Calculated properties

* CHC adsorbed on the Ru(10-15) surface precovered with 8.9 × 10^14 O atoms/cm², A = 1.35 nm²: optB88-vdW//rev-vdW-DF2 (remark: the same calculation in rev-vdW-DF2 missed its lab check on clean surfaces; the layer rearranges into a higher form than its reference, and a lower one may exist; the search may have missed a lower arrangement of the layer) ΔE_form (ref. CH4(g) and H2(g)) 2.39 eV, ΔE_ads relative to the clean surface (positive = weaker adsorption) 0.99 eV
* zinc-blende SiC, boron-on-silicon substitution adjacent to hydrogen at an interstitial site, 3C polytype, charge 0, C3v symmetry, atom: the defect's B, with 1 H and 3 C as neighbours: r2SCAN largest principal self-force constant with all other atoms frozen 20.9 eV/Å², middle eigenvalue of the on-site force-constant matrix with all other atoms held fixed 20.8 eV/Å², on-site force constant along the softest direction (all other atoms fixed) 15.4 eV/Å²
* H-covered Ge(001)-2×1, reaction SnCl2(g) + H* → SnHCl2* (insertion in a surface bond) at a surface Sn atom next to Ge, 2.56 nm² cell: transition-state theory on HSE06-D3(BJ)//r2SCAN+rVV10 (remark: not checked against measurements) log10 r (r in s⁻¹ per free site), from the gas phase at 1 Torr and 300 °C -1.7, log10 r (r in s⁻¹ per free site), from the gas phase at 1 Torr and 400 °C -1.2, log10 r (r in s⁻¹ per free site), from the gas phase at 1 Torr and 500 °C -0.8, base-10 logarithm of the rate constant (s⁻¹) at 300 °C, with the adsorbed state as the initial state 1.9, base-10 logarithm of the rate constant (s⁻¹) at 400 °C, with the adsorbed state as the initial state 3.6, base-10 logarithm of the rate constant (s⁻¹) at 500 °C, with the adsorbed state as the initial state 4.8
* hydroxylated (-111) surface of monoclinic ZrO2 with 4.5 bridging OH groups per nm², C atom (in C11H19O2; bonded to 4 C; one of 2 alike) of reacted 2,2,6,6-tetramethyl-3,5-heptanedione (enol) (split into C11H19O2 (on Zr) and H (on O)), θ = 0.56 nm⁻²: r2SCAN+rVV10 (remark: other products may be lower) d_min(C–C) 1.53 Å, largest bonded C–C distance 1.54 Å, height h above the top non-H atom of the adsorbate-free slab 2.9 Å
* CoSi (P213), B20 structure, in tension along [110], other stresses relaxed: r2SCAN (remark: not checked against measurements) engineering strain at the peak of the tensile stress–strain curve 13.2 %
* monoclinic HfO2 (P21/c), yttrium-on-hafnium substitution adjacent to lithium at an interstitial site, charge -1, spin 1/2, about C1 symmetry, nucleus: Hf with 7 O at 2.04 to 2.26 Å, 3.64 Å from the atom with the most spin: DD-PBE0 on HSE06 geometries (remark: hardly checked against measurements for such a metal; this charge is never the stable one; the orbital term is left out, and may be large; the isotropic part lacks core polarization) A_iso(¹⁷⁷Hf) 12.8 MHz, ¹⁷⁷Hf anisotropic hyperfine parameter b (A∥ = a + 2b) -0.39 MHz
* 4-atom gold cluster supported on monolayer PtSe2 in the 1T phase, minimum-energy configuration found, non-reacted with the surface: rev-vdW-DF2 (remark: the same calculation in r2SCAN+rVV10 missed its lab check) island binding energy per atom with respect to well-separated adatoms (> 0 if bound) 0.71 eV, E_(N−1) + E_1 − E_N (adsorbed clusters and isolated adatom) 0.99 eV, energy per atom relative to the bulk metal 1.19 eV, E_b = (E_slab + n E_atom − E_cluster/slab)/n 2.18 eV, energy required to break up into separate 2- and 2-atom clusters on the surface 1.24 eV
* amorphous Ga-Zn oxide (Ga:Zn = 1:1), O atom (bonded to 2 Ga and 1 Zn; 2.61 Å from the defect) at an O vacancy (charge 0; the missing O was bonded to 2 Ga and 1 Zn; nearest metals Ga at 1.2 Å, Ga at 1.7 Å, Zn at 2.7 Å, Ga at 3.1 Å and Zn at 3.3 Å): r2SCAN (remark: not checked against measurements; a learned potential made the glass; with the core hole its sign may differ) initial-state O 1s core-level shift (CLS) from the mean O binding energy in the defect-free film 0.06 eV, O 1s BE shift (initial state only, same atom, defective minus pristine) 0.29 eV
* Ge dangling bond (backed by two Si and one Ge) with added OH near the interface of SiO2 on relaxed Si0.5Ge0.5(001), distance from interface 2 into the Si0.5Ge0.5: 0.5 Å: HISS (remark: one site in one model; one charge is only metastable; a lower structure may be missing; the passivant doesn't stay bonded at the defect; the defect moves or rebonds away from this site; its rebonding leaves an atom further out short of a bond; the same calculation in HSE06 missed its lab check) Fermi level position above the Si0.5Ge0.5 VBM where the stable charge state changes between 0 and -2 1.48 eV
* clean (100) surface of germanium with p(2×2) ordering of buckled dimers, Cl atom (bonded to Ti; one of 3 alike) of intact adsorbed TiCl4, θ = 0.78 nm⁻²: HSE06 ΔSCF on r2SCAN+rVV10 geometries (remark: not checked against measurements) Cl 2p3/2 core-electron binding energy shift (ΔCEBE) relative to Cl bound to Ti in an isolated TiCl4 molecule -3.02 eV
* an O vacancy in amorphous In-Ge oxide (In:Ge = 5:1): HSE06 (relaxed in HSE06) (remark: a learned potential made the glass; not checked against measurements; the RPA puts such levels lower in energy; some of its traps are shallow in r2SCAN, and may ionise in a larger cell; leaves out sites that trap nothing; at some sites another trap is over 1 eV lower) standard deviation of the ε(+2/0) transition level across defect sites 0.32 eV, site-to-site standard deviation of the +2/0 thermodynamic transition level, allowing any energy-lowering hop in each charge state 0.39 eV, σ of the (+2/0) transition level over sites, same site for both charge states 0.34 eV
* trimethylsilylated α-cristobalite SiO2(101) (2.4 OSiMe3/nm², 2.4 OH/nm²), Si atom (in a molecule with no bond to the surface; bonded to H and 3 N) of intact adsorbed SiH(NMe2)3, θ = 0.61 nm⁻²: HSE06 ΔSCF on r2SCAN+rVV10 geometries (remark: not checked against measurements; one of several forms of this termination) core-level Si 2p3/2 binding-energy shift relative to Si bonded to H and 3 N in gaseous SiH(NMe2)3 -0.31 eV